Simulation summary

Q: What does r²SCAN with spin-orbit coupling, by independent particles and with the shift to r²SCAN's gap, at long wavelengths give for Ca3Mg2Cu2Sb4 (space group P-3m1) (gap: own, wavelength: 589, thickness: 500)?
A: The long-wave refractive index by independent particles with spin-orbit coupling is 3.45 and the long-wave birefringence by independent particles with spin-orbit coupling is 0.172.